Calculated properties

Calculations on a Hf dopant on an Y site (HfY) in YLa₂Mg₅ (space group C2/m) (sublattice concentration 1/4) with WC yield an electronic density of states near the Fermi level (within about 0.4 eV) of 0.842 states/eV per atom. With HSE06, we obtain for MoNb₂Ge₂ (space group P4/mbm) an electronic density of states near the Fermi level (within about 0.4 eV) of 0.484 states/eV per atom.